First-principles data

Crystal	System	Functional	Remark	ΔE$_{B}$(O 1s) with respect to the pristine-film O average [eV]
InGaZnO$_{4}$ (amorphous, quench rate = 3 K/ps)	O atom (of a hydroxyl; neighbours Ga at 1.92 Å (which has 5 O), In at 2.18 Å (5 O); H at 0.971 Å; 0.97 Å from the defect) at interstitial H (charge -1; as a hydroxyl; nearest metals Ga at 2.4 Å, In at 2.7 Å, Ga at 2.7 Å, In at 2.9 Å and Ga at 3.2 Å)	HSE06 ΔSCF on r2SCAN geometries	a learned potential made the glass; it may ionize in a larger cell; metals trap two of the electrons, and in HSE06 such forms are almost never as stable as charge +1; without the cell's charged background, about 0.2 eV higher per unit of positive charge	1.22